Within transition-state theory on PBE0-D3(BJ), the gas-phase reaction Hf(OiPr)4 + HF → HfF(OiPr)3 + iPrOH (remark: not checked against measurements; the reactants first form a complex; the barrier from the reactants' complex may be much higher) is found to have a lg(k′/s⁻¹) at 200 °C and 100 Pa coreactant partial pressure, pseudo-first-order of 6.0, a lg(k′/s⁻¹) at 300 °C and 100 Pa coreactant partial pressure, pseudo-first-order of 5.2 and a lg(k′/s⁻¹) at 400 °C and 100 Pa coreactant partial pressure, pseudo-first-order of 4.6.

Within transition-state theory on PBE0-D3(BJ), the gas-phase reaction SiHCl3 + NH3 → SiCl3(NH2) + H2 (remark: not checked against measurements; the barrier from the reactants' complex may be much higher) is found to have a lg(k′/s⁻¹) at 200 °C and 100 Pa coreactant partial pressure, pseudo-first-order of -12.9, a lg(k′/s⁻¹) at 300 °C and 100 Pa coreactant partial pressure, pseudo-first-order of -10.2 and a lg(k′/s⁻¹) at 400 °C and 100 Pa coreactant partial pressure, pseudo-first-order of -8.2.